Calculated properties

HSE06@PBE run on LiPN2 (I-42d), -1.5% biaxial strain in the (001) plane finished: computed lowest direct bandgap = 5.929 eV